First-principles data

| formula | case | theory | remark | result |
|---|---|---|---|---|
| freestanding HfO₂ membrane with (112) faces and 8 cation layers, derived from the tetragonal P42/nmc polymorph | top and bottom surfaces each with 1 HCl added per 36 Å², Miller indices of the 3.6 × 3.6 × 5.2 Å cell | r²SCAN on r²SCAN+rVV10 geometries | not checked against measurements | total energy of the corresponding bulk phase relative to the bulk m-phase (P21/c) 147.5 meV per cation |
| unsupported (001) nanosheet comprising 6 cationic layers of orthorhombic Pca21-Hf₀.₅Zr₀.₅O₂ | polar along c, alternating Hf/Zr cation planes, 26 Å² surface cell with 1 NH₃ added per face, faces named after the polarization direction as cut | PBEsol on r²SCAN+rVV10 geometries | not checked against measurements | total energy of the corresponding bulk phase relative to the bulk m-phase (P21/c) 55.8 meV per cation |
| unsupported (111) nanosheet comprising 8 cationic layers of orthorhombic Pca21-ZrO₂ | polarization along c, fluorine substituted for oxygen 2:1 on both surfaces, 4 O replaced per surface per 46 Å² cell | r²SCAN on r²SCAN+rVV10 geometries | not checked against measurements | total energy of the corresponding bulk phase relative to the bulk m-phase (P21/c) 50.0 meV per cation; difference in vacuum energy level, positively poled face minus negatively poled face -1.89 eV |